Ca2Mg2Zn15 [R-3m] by DFT (r2SCAN) → electron population outside the atomic regions per formula unit 0.06